Calculated properties

Mo(CO)₆ adsorbate on non-crystalline HfO₂ with an areal density of 6.7 OH groups per nm², coverage 0.84 per nm², intact by r²SCAN+rVV10 (remark: one small patch, and a learned potential made the glass) -> shortest hydrogen bond donated by surface O-H groups, H···O distance 2.14 Å, largest Δd(Mo-C) on adsorption 0.016 Å
a-InGaZnO₄ (cooling rate 270 K/ps), H atom (neighbours Ga at 1.62 Å (which has 3 O), In at 2.14 Å (4 O); nearest O at 2.78 and 2.81 Å) at an O vacancy holding one H (charge 0; as H on metal; the missing O was bonded to 2 In and 1 Ga; nearest metals Ga at 1.7 Å, In at 2.3 Å, In at 3.3 Å, Ga at 3.5 Å and Zn at 3.7 Å) by HSE06 on r²SCAN geometries (remark: not checked against measurements; a learned potential made the glass; this form is never the stable one in HSE06) -> isotropic part of the ¹H hyperfine tensor 11 MHz, A_min(¹H) (hyperfine principal value of smallest magnitude) 8.4 MHz, principal ¹H hyperfine coupling constant of intermediate magnitude 8.7 MHz, principal hyperfine parameter A_ii of ¹H (largest in magnitude) 16.0 MHz
NiSi(010) (clean surface, Pnma indexing, b = shortest axis), O atom (in C5CrO5; bonded to C; one of 4 alike) of reacted Cr(CO)6 (split into C5CrO5 (on Ni and Si) and CO (on Ni)), coverage 0.89 per nm² by RPBE ΔSCF on r²SCAN+rVV10 geometries (remark: its lab check passed, but had no case like this; the thin slab distorts; the surface is metastable, as it has a lower form; other products may be lower) -> O 1s binding energy (referenced to the Fermi level, calibrated to one measured line) 532.44 eV
gas-phase dissociative ionization e⁻ + ZnMe(dmae) → Zn(dmae) + CH3⁺ + 2 e⁻, dmae: 2-dimethylaminoethoxo by r²SCAN-D4//ωB97X-D3(BJ) (remark: not checked against measurements) -> reaction threshold energy from thermochemistry at 0 K 13.11 eV